DFT results

With DFT-r2SCAN, we obtain for a Zn atom (bonded to 5 O; 3.53 Å from the defect) at an O vacancy (charge 0; the missing O was bonded to 1 In and 3 Ga; nearest metals In at 1.8 Å, Ga at 2.0 Å, Ga at 2.3 Å, Ga at 2.3 Å and Zn at 3.5 Å) in amorphous multicomponent oxide with In, Ga and Zn cations in a mole ratio of 2:3:1 (remark: not checked against measurements; a learned potential made the glass; with the core hole its sign may differ) an initial-state ΔBE(Zn 1s) vs. the Zn mean in the defect-free film of 0.42 eV and an initial-state Zn 1s core-level binding energy shift relative to the same atom in the defect-free structure of -0.17 eV.

Calculations on a Zn atom (bonded to 3 O; to 4 O without the defect; 2.34 Å from the defect) at an O vacancy holding one H (charge +1; as H on metal; the missing O was bonded to 1 In, 1 Ga and 1 Zn; nearest metals Ga at 1.5 Å, Zn at 2.4 Å, In at 3.3 Å, Zn at 3.4 Å and Zn at 3.4 Å) in amorphous InGaZnO₄ with a low mass density of 5.24 g cm⁻³ with DFT-r2SCAN (remark: not checked against measurements; a learned potential made the glass; without the cell's charged background, about 0.2 eV higher per unit of positive charge; with the core hole its sign may differ) yield an initial-state ΔBE(Zn 1s) vs. the Zn mean in the defect-free film of 0.65 eV and an initial-state Zn 1s core-level binding energy shift relative to the same atom in the defect-free structure of 0.94 eV.